First-principles data

## amorphous In-Ga-Sn-Zn oxide (In:Ga:Sn:Zn = 2:1:1:2)
DFT-r2SCAN results
remark: a learned potential made the glass; not checked against measurements
share of Sn atoms with coordination number 5: 15 %
share of Sn atoms with coordination number 6: 85 %

## amorphous In-Sn-Zn oxide (In:Sn:Zn = 1:1:1)
DFT-r2SCAN results
remark: a learned potential made the glass; not checked against measurements
share of Sn atoms with coordination number 5: 17 %
share of Sn atoms with coordination number 6: 83 %